{"compound": "Si(100)-(2×1), with one H on each dimer atom", "system": "recoil ejection of SiH from the surface, kick along the outward normal to the group SiH as a whole, which has 3 Si-Si bonds to the surface and whose Si lies 1.39 Å below the highest atom, 1.18 nm² cell at 0 K", "method": "RPBE on r2SCAN geometries", "remark": "the same calculation in r2SCAN missed its lab check on differences between elements' cohesive energies", "unrelaxed binding energy of SiH (cost of removal as a neutral unit, all atoms fixed) [eV]": 6.42}
{"compound": "amorphous SiO2 with 2.1 OSiMe3 and 2.1 OH per nm²", "system": "recoil ejection of H from the surface, hydrogen at the very top of the slab, attached through 1 H–C bond, recoiling perpendicularly outward, 0 K, 1.45 nm² cell", "method": "PBEsol on r2SCAN geometries", "remark": "not checked against measurements; a learned potential made the glass", "frozen-geometry removal energy E_rem of neutral H [eV]": 5.07}
{"compound": "β-Si3N4(0001) with 6.0 Si-H and 6.0 NH per nm²", "system": "recoil ejection of NH from the surface, kick along the outward normal to the group NH as a whole, which has 2 N-Si bonds to the surface and whose N lies 1.22 Å below the highest atom, 1.50 nm² cell at 0 K", "method": "RPBE on r2SCAN geometries", "remark": "not checked against measurements", "unrelaxed binding energy of NH (cost of removal as a neutral unit, all atoms fixed) [eV]": 6.70}
{"compound": "Si0.5Ge0.5(100)-(2×1):H surface with one H bonded to each dimer atom", "system": "recoil ejection of GeH from the surface, kick along the outward normal to the group GeH as a whole, which has 1 Ge-Ge and 2 Ge-Si bonds to the surface and whose Ge lies 1.46 Å below the highest atom, 1.22 nm² cell at 0 K", "method": "DFT-r2SCAN", "remark": "not checked against measurements", "unrelaxed binding energy of GeH (cost of removal as a neutral unit, all atoms fixed) [eV]": 6.24}